DFT results

compound & symmetry & system & method & result & experiment \\
\hline
tetragonal BiFNa₂Sr & P4/mmm & - & PET-MAD-S 1.6 (machine-learned potential) & second-order elastic constant C44 22.38 GPa; ν (Hill average) 0.202; aggregate compressional wave velocity VP 3.891 km s⁻¹; aggregate shear-wave velocity VS 2.379 km s⁻¹; Debye temperature from elastic constants 271.2 K & - \\
orthorhombic Fe₂MnSn₃ & Cmmm & - & HSE06 & V/N 20.0 A^3/atom & - \\
bct Si & I4/mmm & at 4 GPa & HSE06 & computed direct band gap 0.860 eV & Si (Fd-3m) at ambient pressure: smallest direct gap = 3.4 eV (300 K) \\
tetragonal CsLiTe & P4/nmm & - & rSCAN & ΔHf -1.22 eV per atom & - \\